Q: What does DFT (r2SCAN) give for interstitial Li near the interface of HfO2/SiO2 on Si(001) (model 2) (2.3 Å into the amorphous SiO2 from interface 3, the second interface of SiO2 with HfO2, bonded to 2 O at charge +1) (remark: one site in one model; shallow levels aren't counted)?
A: The thermodynamically stable charge state across the entire band gap of Si is 1 e.